With scalar-relativistic r2SCAN, we obtain for the calcium–lead neutral-atom pair in isolation (positive sign corresponds to δ+ on Pb, lowest electronic state obtained) a dipole moment (1.3 Å apart) of -7.59 D, a dipole moment (1.4 Å apart) of -7.79 D, a dipole moment (1.5 Å apart) of -7.83 D, a dipole moment (1.6 Å apart) of -7.83 D, a dipole moment (1.8 Å apart) of -7.90 D and a dipole moment (2 Å apart) of -3.17 D. With r2SCAN+rVV10, we obtain for a freestanding (110)-oriented tetragonal ZrO2 (P42/nmc) thin film with a thickness of 2 cation layers (Miller indices refer to a 3.6 × 3.6 × 5.2 Å cell, 2 O per 26 Å² cell on each surface replaced by 2 F each) (remark: not checked against measurements; the film left that phase as it relaxed, and what it became depends on the search) an excess energy per surface area (mean of both faces, relative to the crystal and free HF and H2O at 0 K) of -1.463 J/m², an energy relative to the bulk monoclinic (P21/c) phase and free HF and H2O at 0 K of -1146.7 meV per cation and a magnitude of the difference between its faces' vacuum levels of 0.00 eV. With RPBE//rev-vdW-DF2, we obtain for the reaction AlF* + H* → Al* + HF* on Al/Co-terminated CoAl(110) (remark: this method puts whole depositions too far uphill) a reaction energy (each species adsorbed separately) of 2.64 eV. Calculations on C on Hf's site in monoclinic HfO2 [P21/c] (charge -4, C relaxed off the site, like an interstitial beside a vacancy, no free-carrier scattering, 1e20 defects/cm³) with PBEsol (partly with r2SCAN force constants) + T-matrix and Boltzmann transport (remark: the same calculation in r2SCAN missed its lab check on dopants that give free carriers; the defect's scattering is probably a little low; the host's anharmonic force constants fit less well than usual) yield a mean phonon-defect scattering rate (1.5 THz) of 28 ns⁻¹, a mean phonon-defect scattering rate (2 THz) of 100 ns⁻¹, a mean phonon-defect scattering rate (3 THz) of 150 ns⁻¹, a mean phonon-defect scattering rate (4 THz) of 140 ns⁻¹, a mean phonon-defect scattering rate (6 THz) of 170 ns⁻¹ and a mean phonon-defect scattering rate (8 THz) of 180 ns⁻¹. Calculations on an In atom (bonded to 6 O; 2.70 Å from the defect) at interstitial H (charge -1; as H on metal; nearest metals Ga at 1.6 Å, Zn at 2.0 Å, In at 2.7 Å, Zn at 3.0 Å and Zn at 3.3 Å) in amorphous In-Ga-Zn oxide (In:Ga:Zn = 4:2:3) with HSE06 on r2SCAN geometries (remark: such values missed their lab check, which had only other elements; a learned potential made the glass; usually not the lowest form at this charge) yield a quadrupole coupling C_Q of ¹¹⁵In of 239 MHz. With PBE0-D3(BJ)//ωB97X-D3(BJ), we obtain for gaseous RuO2 (name: ruthenium dioxide) (remark: not checked against measurements) an adiabatic ionization energy of 9.89 eV, a vertical electron affinity of 2.18 eV, an adiabatic electron affinity of 2.28 eV and an anion vertical detachment energy of 2.33 eV. With LC-ωPBE-D3(BJ)/SMD//B3LYP-D4, we obtain for the aqueous reaction of H2O2 with GeH(GeH3)F-GeH3 (a model cluster for germanium) that oxidizes the Ge–Ge bond (microsolvated by 3 additional H2O, c(etchant) = 1 mol/L, oxidation in multiple steps) (remark: this method missed its lab check; ωB97M-V's barriers for Ge and SiGe are far above those from measured etch rates) a Gibbs energy barrier at 25 °C (largest rise from the reactants or any minimum reached first) of 154.2 kJ/mol and a log10 of the Eyring rate per bond in s⁻¹ (25 °C, 1 mol/L of etchant) of -14.2. Calculations on SiCl4* on Si-terminated tetragonal MoSi2(112) with O* preadsorbed at 12.1 nm⁻² (1.24 nm² of surface per periodic cell) with RPBE//rev-vdW-DF2 (remark: the same calculation in rev-vdW-DF2 missed its lab check on clean surfaces; the surface itself rearranges; the layer has a lower arrangement that the search missed; may include a further rebuilding of the surface) yield an adsorption energy (negative if bound) of 0.27 eV and a change in adsorption energy from the clean surface (positive if weaker) of 0.04 eV. With r2SCAN+rVV10, we obtain for Ti(OiPr)4 adsorbed on bare cubic TaN(100), distorted (intact molecule, surface coverage 0.65 nm^-2) (remark: the thin slab distorts; the surface is metastable, as it has a lower form) a shortest bond from adsorbate O to surface Ta of 2.08 Å, a shortest bond from adsorbate Ti to surface N of 2.00 Å, a largest change in Ti-O bond length on adsorption of 0.317 Å and a largest change in C-O bond length on adsorption of 0.025 Å. With LC-ωPBE-D3(BJ)/SMD//B3LYP-D4, we obtain for the aqueous cleavage of the Sn-O bond of Sn(OH)3-OZn(OH)(H2O)2 (a cluster model of an oxide of In, Ga, Zn or Sn, such as IGZO or ITO) by F⁻ (microsolvated by 3 extra waters, 1 mol/L etchant, metal binds the entering ligand first) (remark: this method missed its lab check; the change with temperature is unreliable; the metal has fewer neighbors than in many solids, so may react far more easily than its film; the metal may hold too few waters; ωB97M-V's barriers on metals are below measured ones; forms with a further bridge, which can be much lower, were left out) a log10 of the Eyring rate per bond in s⁻¹ (80 °C, 1 mol/L of etchant) of 4.8. Calculations on interstitial Cu in anosovite-type tantalum(V) nitride with r2SCAN with HSE06 band edges (remark: a lower state may be missing; a further charge may be stable) yield a highest stable charge of 3 e and a lowest stable charge of 0.00 e. Calculations on the gas-phase dissociative electron attachment e⁻ + ZrCpMe → ZrMe + Cp⁻ with r2SCAN-D4//ωB97X-D3(BJ) (remark: not checked against measurements; a ground state's spin is unsure) yield a thermochemical threshold energy at 0 K of 2.78 eV. With optB88-vdW//rev-vdW-DF2, we obtain for CH2CCHCH(ads) → CH2CCHC(ads) + H(ads) on Si-terminated PtSi(011) (axes b < a < c) (remark: the same calculation in rev-vdW-DF2 missed its lab check) an activation barrier from the adsorbed reactant of 2.39 eV. With DFT (r2SCAN), we obtain for near-interface Si dangling bond (back bonds: 2 Si, 1 O) in Al2O3 on Si(001) (0.6 Å into the Si from interface 1, the upper (001) face of Si against Al2O3, total charge 0, reaction: Si-H + H′2 → Si-H′ + HH′) (remark: one path at one site in one model; the same calculation in HSE06 missed its lab check) an energy of the initial state relative to the neutral passivated site alone and H2 in the gas of 0.13 eV, an energy of the transition state relative to the neutral passivated site alone and H2 in the gas of 2.22 eV and an energy of the final state relative to the neutral passivated site alone and H2 in the gas of 0.13 eV. Calculations on the reaction Hf(OtBu)4 → Hf(OtBu)3* + OtBu* (Hf(OtBu)4 = tetrakis(tert-butoxo)hafnium) at a full inhibitor layer of butylphosphonic acid (bound by BuPO3H2 → PC4H10O3* + ½ H2; 5.4 per nm²), less one molecule per cell, on pristine Cu(111) (in-plane cell area 1.48 nm², pressure of the gas 10 Pa) with transition-state theory on r2SCAN+rVV10 (remark: not checked against measurements; a surface atom is drawn up, over an unknown barrier; from a constrained structure, not a true saddle; the inhibitors move aside, over an unknown barrier; the reference layer relaxed to a lower form; with estimated vibrations) yield a log10 of the prefactor of the reaction from the adsorbed state in s⁻¹ (250 °C) of 12.7 and a log10 of the rate constant of the reaction from the adsorbed state in s⁻¹ (250 °C) of -23.6. Calculations on an In atom (bonded to 6 O; 3.63 Å from the defect) at interstitial H (charge -1; as H on metal; nearest metals Zn at 1.6 Å, Ga at 1.8 Å, In at 3.0 Å, Zn at 3.5 Å and In at 3.5 Å) in amorphous phase of In-Ga-Zn-O with 2:1:2 cation stoichiometry with DFT (r2SCAN) (remark: such values missed their lab check, which had only other elements; a learned potential made the glass; usually not the lowest form at this charge; includes a lasting rearrangement of the glass; the sign means little, as η is near 1) yield a quadrupole coupling C_Q of ¹¹⁵In of 153 MHz and a field-gradient asymmetry η of 0.94.